Computed values

r²SCAN+U predicts that LaCr3B4O12 (space group No. 155) has a D_calc of 4.40 g/cm^3 and an E_hull (compound itself excluded from the hull) of 8 meV atom⁻¹.
r²SCANh gives defect chalcopyrite Ga2HgSe4 a cell volume per atom of 26.0 A^3/atom.
r²SCAN+rVV10 predicts that VCu2KS4 (space group No. 40) has a modulus of rigidity (G) of 14 GPa and an elastic modulus of 36 GPa.
r²SCAN+rVV10 predicts that MgCs6S4 (space group No. 186) has a modulus of rigidity (G) of 10 GPa and an elastic modulus of 25 GPa.